Calculated properties

At the r²SCAN level, Mg3Ag2P2S in P4/mmm shows a cell parameter a of 3.883 Å, a lattice constant c of 9.516 Å, a D_calc of 4.429 g cm⁻³ and an average nearest-neighbor distance of 2.636 Å.
According to r²SCAN, HfZrMo4O16 in C2 (+0.5% biaxial strain in the (001) plane) has a median optical excitation energy of 7.003 eV, a strain energy per atom of 0.279 meV per atom and a half-trace of the in-plane stress tensor (compression negative) of 0.992 GPa.
According to LDA, orthorhombic Zr2IrNi in Amm2 (on the lattice of Zr2CoNi) has an electronic DOS in a window of about ±0.2 eV centered on the Fermi energy of 0.709 states/eV per atom and a mean Fermi speed of 3.592 10⁵ m/s.
According to r²SCAN, trigonal Ga5AlN3As3 in P3m1 (-2.4% biaxial strain in the (0001) plane) has a cell parameter a of 3.483 Å, a lattice constant c of 18.21 Å, a D_calc of 5.576 g cm⁻³, an average nearest-neighbor distance of 2.078 Å, a shortest N–neighbor distance in the first coordination shell of 1.953 Å and a distance from N to its farthest first-shell neighbor of 2.081 Å.
At the r2SCAN+rVV10 level, trigonal Ga2TeSe in P3m1 shows an orientationally averaged effective hole mass (harmonic average) of 0.236 m_0.
At the vdW-DF-cx level, L12-ordered CoPt3 (-1% biaxial strain in the (110) plane) shows an electronic DOS in a window of about ±0.2 eV centered on the Fermi energy of 1.412 states/eV per atom, a mean Fermi speed of 3.260 10⁵ m/s, a spin polarisation of the electronic states near the Fermi level of -40.95 %, a maximum local spin moment of 1.864 Bohr magnetons, a strain energy per atom of 2.952 meV per atom and a half-trace of the in-plane stress tensor (compression negative) of -4.252 GPa. Measurements on unstrained CoPt3 (L1_2 ordered, Pm-3m) find an ordered moment of 1.64 μB (for Co, bulk, chemically ordered, polarized neutron scattering).
According to HISS, rhombohedral Pd2NiSn4 in R-3m (+3% uniaxial strain along [1-100]) has a volume of 20.0 Å^3/atom.
At the TM level, tetragonal ZrNiAuSi2 in I-4m2 shows an electronic DOS in a window of about ±0.2 eV centered on the Fermi energy of 0.354 states/eV per atom.
At the OFR2 level, orthorhombic Ti5Co6Ni in Immm (+2.25% shear strain between [010] and [100]) shows an electronic DOS in a window of about ±0.4 eV centered on the Fermi energy of 0.785 states/eV per atom.
According to HSE, B19 WIr (+3.38% shear strain between [001] and [100]) has a theoretical VBM–CBM gap of 0.00 eV.
According to TASK, orthorhombic GaSe in Pnnm has a strong-absorption onset (α = 10 μm⁻¹) of 2.539 eV, a R(589 nm) of 30.02 %, a refractive index at a wavelength of 589 nm of 3.424, an Im(ñ) at 589 nm of 0.000, a refractive index at a wavelength of 193 nm of 1.922 and an Im(ñ) at 193 nm of 2.319. As measured, GaSe (phase not stated) has a refractive index of 3 (at 514 nm).
At the PET-OMat-S (machine-learned potential) level, rhombohedral Mg2PbHg4Se7 in R3m shows a volume of 30.9 Å^3/atom.